Calculated properties

According to HSEsol, a neutral Mg vacancy defect (Vac(Mg)) in Mg2Sc6C (Fm-3m) (36-atom cell) (remark: doubtful: the average over energy may be far from the value at the Fermi level itself, and can even change the other way) has a density of states within about 0.4 eV of the Fermi level of 0.755 states/eV per atom.
According to HSE06, AuIn (P63/mmc) has a density of states within about 0.4 eV of the Fermi level of 0.357 states/eV per atom.
At the SG4 level, an Au dopant on a Zn site (Au(Zn)) (next to 9 Ni and 3 Zn) in Ni3Zn4 (P63/m) (1 in 16) shows a density of states within about 0.4 eV of the Fermi level of 0.615 states/eV per atom.
According to r2SCAN+SOC, ScHfPt4In2 (P-6m2) has a density of states within about 0.4 eV of the Fermi level of 0.484 states/eV per atom.
At the PBEsol level, a neutral N vacancy defect (Vac(N)) in NbN (P-62m) (36-atom cell) shows a density of states within about 0.4 eV of the Fermi level of 0.246 states/eV per atom.
According to BEEF-vdW, a Zn dopant on a Ru site (Zn(Ru)) in Ca2Ru2O7 (I41/amd) (1 in 8) has a density of states within about 0.4 eV of the Fermi level of 0.794 states/eV per atom.
According to r²SCAN, SnPt3SSe7 (P3m1) has a density of states within about 0.4 eV of the Fermi level of 0.121 states/eV per atom.
According to PBEsol, a Mo dopant on a Fe site (Mo(Fe)) in CaFeNiSi2 (I-4m2) (1 in 5) has a density of states within about 0.4 eV of the Fermi level of 0.574 states/eV per atom.
At the HSE06 level, a neutral Mg-on-Ni antisite in MgScNi4 (F-43m) (24-atom cell) shows a density of states within about 0.4 eV of the Fermi level of 0.397 states/eV per atom.
At the HISS level, a neutral Pt vacancy in RhPt2Zn (Cmmm) (32-atom cell) shows a density of states within about 0.4 eV of the Fermi level of 0.523 states/eV per atom.
According to PBEsol, a neutral C vacancy (next to 2 Hf and 4 Ti) in HfTi3C2 (P-3m1) (36-atom cell) has a density of states within about 0.4 eV of the Fermi level of 0.864 states/eV per atom.
According to HISS, LaTi7Ni4 (Cm) (close pair) has a density of states within about 0.4 eV of the Fermi level of 0.619 states/eV per atom.